W (space group Im-3m), C trapped at a vacancy, C next to 5 W by DFT (r2SCAN) (remark: not checked against measurements) => interstitial C–vacancy binding energy without zero-point correction (positive = attractive) 2.09 eV, ZPE-corrected binding energy of interstitial carbon to the vacancy (positive for attraction) 2.11 eV
titanium (Ti) (space group P6_3/mmc), C–vacancy complex, C in 6-fold Ti coordination by DFT (r2SCAN) (remark: not checked against measurements; a site further from the vacancy may bind it more) => interstitial C–vacancy binding energy without zero-point correction (positive = attractive) -0.02 eV, ZPE-corrected binding energy of interstitial carbon to the vacancy (positive for attraction) -0.02 eV
platinum dialuminide (PtAl2) (space group Fm-3m), V_Pt–C complex, C in 8-fold Al coordination by DFT (r2SCAN) (remark: not checked against measurements; a lower, broken-up form of the interstitial isn't counted) => interstitial C–vacancy binding energy without zero-point correction (positive = attractive) 2.74 eV, ZPE-corrected binding energy of interstitial carbon to the vacancy (positive for attraction) 2.81 eV
cobalt (Co) (space group Fm-3m), C–vacancy complex, FM, C coordinated by 5 Co by PBEsol on rescaled RPBE geometries (remark: not checked against measurements) => interstitial C–vacancy binding energy without zero-point correction (positive = attractive) 0.17 eV, Eb(C–vacancy) for interstitial C (positive = attractive, incl. RPBE ZPE) 0.18 eV
Pd (space group Fm-3m), C trapped at a vacancy, C next to 5 Pd by RPBE on rescaled r2SCAN geometries (remark: not checked against measurements; run without spin, though r2SCAN would give the crystal moments; a site further from the vacancy may bind it more) => interstitial C–vacancy binding energy without zero-point correction (positive = attractive) 0.03 eV, Eb(C–vacancy) for interstitial C (positive = bound, incl. r²SCAN ZPE) 0.02 eV
titanium disilicide (TiSi2) (space group Fddd), V_Si–C complex, carbon with 3 Si and 1 Ti in its coordination shell by r2SCAN+rVV10 on rescaled r2SCAN geometries (remark: not checked against measurements) => interstitial C–vacancy binding energy without zero-point correction (positive = attractive) 1.52 eV, Eb(C–vacancy) for interstitial C (positive = bound, incl. r²SCAN ZPE) 1.52 eV
titanium monosilicide (TiSi) (space group Pnma), V_Ti–C complex, carbon with 2 Si and 3 Ti in its coordination shell by r2SCAN+rVV10 on rescaled r2SCAN geometries (remark: not checked against measurements) => interstitial C–vacancy binding energy without zero-point correction (positive = attractive) 0.50 eV, Eb(C–vacancy) for interstitial C (positive = bound, incl. r²SCAN ZPE) 0.50 eV